DFT results

Compound	Symmetry	Case	Theory	Remark	Result	expt.
ordered Cd0.5Hg0.5S0.25Se0.75	Pm, monoclinic	neutral vacant Cd site (Va_{Cd}) (next to 1 S and 3 Se), 32-atom cell, chemical potentials of the pure elements	HSE06	doubtful: it includes the strain energy of another functional's geometry	formation energy 4.17 eV	-
Mg5Au3	I4/mcm, tetragonal	-	HSE06	-	density of states within about 0.4 eV of the Fermi energy 0.222 states/eV per atom	-
Ag5Al	Cm, monoclinic	-	r2SCAN	-	density of states within about 0.4 eV of the Fermi energy 0.246 states/eV per atom	-
ordered PbSe0.25Te0.75	Pm, monoclinic	-	r2SCAN	-	unit-cell parameter a 7.740 angstrom; length of lattice vector b 4.467 angstrom; c 8.040 angstrom	-
Ba2LaNbO6	P21/c, monoclinic	neutral vacant Ba site (Va_{Ba}), cell size N_atoms = 40	r2SCAN	doubtful	net spin magnetic moment per cell 2 Bohr magnetons	-
Zn3Al	P4/mmm, tetragonal	(110) surface, film thickness 11.8 Å	LDA	doubtful: it includes the strain energy of another functional's geometry	surface formation energy 1.18 J/m^2	-
ordered MgGeSeS0.5Te1.5	Cm, monoclinic	-	r2SCAN	-	calculated density 4.848 g/cm3; average nearest-neighbor distance ⟨dNN⟩ 2.610 angstrom; unit-cell parameter a 17.83 angstrom; length of lattice vector b 4.139 angstrom; c 7.154 angstrom; β (conventional cell) 95.97 deg	-
CuInS2	Pna21	(010) surface, 7.7 Å film	r2SCAN	-	VBM depth below vacuum 5.26 eV	CuInS2 (I-42d): ionisation energy 5.05 eV